Computed values

Q: What does LDA give for V3MoO6 (R3) (remark: doubtful: it includes the strain energy of another functional's geometry)?
A: The heat of formation is -2.57 eV per atom.

Task: estimate the PBEsol result for CaZnO2 (I41/amd).
Answer: heat of formation -2.19 eV per atom

Task: estimate the PBEsol result for Hf4AlN3 (P6_3/mmc) (remark: doubtful: it includes the strain energy of another functional's geometry).
Answer: heat of formation -1.75 eV per atom

Q: What does PBEsol give for MoTaC2 (P-3m1)?
A: The heat of formation is -0.12 eV per atom.

Q: What does SevenNet-0+D3(BJ) (machine-learned potential) give for InB5N6 (Amm2)?
A: The heat of formation is -0.66 eV per atom.

Task: estimate the MACE-MPA-0 (machine-learned potential) result for YCo4Ni (P-6m2).
Answer: heat of formation -0.14 eV per atom

Task: estimate the revPBE result for PdNiSi (P6_3/mmc).
Answer: heat of formation -0.46 eV per atom

Task: estimate the r2SCAN+rVV10 result for a sheet of SnAsSe (remark: doubtful: it includes the strain energy of another functional's geometry).
Answer: heat of formation -0.16 eV per atom